DFT results

aniline adsorbed on α-quartz SiO2(0001) with 9.7 geminal silanols per nm², coverage 0.70 per nm², intact by ωB97M-V//r²SCAN+rVV10 (remark: the same calculation in r2SCAN+rVV10 missed its lab check) → adsorption energy, negative when adsorption is favourable -0.64 eV
NO2 on clean Cu(111), coverage 1.14 per nm², intact by vdW-DF2 (remark: the same calculation in r2SCAN+rVV10 missed its lab check) → adsorption energy, negative when adsorption is favourable -1.51 eV
SiMe3(NMe2) adsorbed on bare InP(110), coverage 0.68 per nm², intact by HSE06-D3//r²SCAN+rVV10 (remark: the same calculation in r2SCAN+rVV10 missed its lab check) → adsorption energy, negative when adsorption is favourable -1.28 eV
(CH3)2NNH2 adsorbed on F-precovered Ir(111) with 11.6 F atoms per nm², 1.03 nm² cell by r²SCAN+rVV10//rev-vdW-DF2 (remark: the same calculation in rev-vdW-DF2 missed its lab check on clean surfaces) → surface binding energy of the adsorbate, Eb (negative if bound) -4.48 eV, ΔE_ads relative to the clean surface (positive = weaker adsorption) -2.29 eV
GaMe3 adsorbed on Si(100)-(2×1), with one NH2 and one H on each dimer, and every NH2 on the same side of the row, coverage 0.85 per nm², intact by rev-vdW-DF2//r²SCAN+rVV10 (remark: not checked against measurements) → adsorption energy, negative when adsorption is favourable -0.86 eV
HfCp(NMe2)3 adsorbed on bare RuO2(110), coverage 0.85 per nm², intact by rev-vdW-DF2 (remark: the same calculation in r2SCAN+rVV10 missed its lab check; at best metastable, as a reacted form is lower in r2SCAN+rVV10) → adsorption energy, negative when adsorption is favourable -2.17 eV
CF2 on Mo(110) bearing a (2×1) half layer of O at threefold sites, coverage 0.89 per nm², intact by vdW-DF2 (remark: not checked against measurements) → adsorption energy, negative when adsorption is favourable -1.66 eV
SiH2F2 adsorbed on Ni-terminated δ-Ni2Si(100) (axes b < a < c) by r²SCAN+rVV10//rev-vdW-DF2 (remark: the same calculation in rev-vdW-DF2 missed its lab check) → surface binding energy of the adsorbate, Eb (negative if bound) -2.13 eV, formation energy (gas-phase references: HF, SiH4, H2) -4.73 eV
HNMe2 adsorbed on Si0.5Ge0.5(100)-(2×1), with one H on each dimer atom, coverage 0.82 per nm², intact by RPA@PBEsol//r²SCAN+rVV10 (remark: not checked against measurements; one random arrangement of the alloy) → adsorption energy, negative when adsorption is favourable -0.25 eV
CO/m-HfO2(-111), hydroxylated (terminal OH: 2.3 nm⁻², bridging OH: 2.3 nm⁻², H2O: 2.3 nm⁻²), coverage 0.76 per nm², intact by r²SCAN+rVV10 (remark: not checked against measurements) → adsorption energy, negative when adsorption is favourable -0.51 eV
CH3CH2CH3 adsorbed on the Al/Ir termination of IrAl(110) by r²SCAN+rVV10//rev-vdW-DF2 (remark: the same calculation in rev-vdW-DF2 missed its lab check) → surface binding energy of the adsorbate, Eb (negative if bound) -0.44 eV, energy of formation from CH4(g) and H2(g) 1.07 eV
SiCl4 on AlN(0001) carrying F at a 3:4 ratio to the top Al atoms, coverage 1.00 per nm², intact by RPBE-D3//r²SCAN+rVV10 (remark: not checked against measurements; the slab has an unscreened polarization field; at best metastable, as a reacted form is lower in r2SCAN+rVV10; a bond of the surface opens) → adsorption energy, negative when adsorption is favourable -0.99 eV
MeSH adsorbed on amorphous Si3N4 with 4.3 NH2 and 4.3 NH per nm², coverage 0.86 per nm², intact by ωB97M-V//r²SCAN+rVV10 (remark: not checked against measurements; one small patch, and a learned potential made the glass; the surface is metastable, as it has a lower form) → adsorption energy, negative when adsorption is favourable -0.58 eV
CO/MgO(100) adsorption system with a bare substrate, coverage 0.71 per nm², intact by r²SCAN+rVV10 → adsorption energy, negative when adsorption is favourable -0.31 eV
Br2 adsorbed on single-layer MoS2 without a substrate, coverage 0.72 per nm², intact by r²SCAN+rVV10 (remark: not checked against measurements) → adsorption energy, negative when adsorption is favourable -0.37 eV
SiMe2Cl2 adsorbed on Ru(0001), with a full layer of H in fcc hollows, coverage 0.99 per nm², intact by vdW-DF2 (remark: not checked against measurements) → adsorption energy, negative when adsorption is favourable -0.38 eV